compound & system & theory & remark & result \\
\hline
wurtzite CoO(0001) with 5.7 bridging OH per nm² (a model of cobalt's native oxide), carrying the product of Ru(dmbd)(CO)3 → Ru(dmbd)(CO)2* + CO & reaction Ru(dmbd)(CO)2* + H2 → Ru(dmbd)(CO)2(H2) (which leaves the surface), 1.40 nm² periodic slab model & r2SCAN+rVV10 & - & d$_{TS}$(Ru–H) of the bond formed in the reaction 2.08 Å; d$_{TS}$(Ru–O) of the bond cleaved in the reaction 3.02 Å; TS imaginary frequency (lower bound) 276 cm⁻¹; ΔZPE‡ relative to the separated reactants 0.11 eV \\
amorphous HfO2 with 6.7 OH per nm², carrying the product of Ru(chd)(CO)3 → Ru(chd)(CO)2* + CO & reaction Ru(chd)(CO)2* + H2 → Ru(chd)(CO)2(H2) (which leaves the surface), 1.19 nm² cell & r2SCAN+rVV10 & one patch of a glass that a learned potential made & d$_{TS}$(Ru–H) of the bond formed in the reaction 2.33 Å; d$_{TS}$(Ru–O) of the bond cleaved in the reaction 3.21 Å; TS imaginary frequency (lower bound) 199 cm⁻¹; ΔZPE‡ relative to the separated reactants 0.06 eV \\
amorphous Al2O3 with 7.2 OH per nm², carrying the product of Ru(chd)(CO)3 → Ru(chd)(CO)2* + CO & reaction Ru(chd)(CO)2* + H2 → Ru(chd)(CO)(H2)* + CO, 1.11 nm² cell & r2SCAN+rVV10 & one patch of a glass that a learned potential made; the slab has a lower form & d$_{TS}$(Ru–H) of the bond formed in the reaction 2.63 Å; d$_{TS}$(Ru–C) of the bond cleaved in the reaction 2.67 Å; TS imaginary frequency (lower bound) 266 cm⁻¹ \\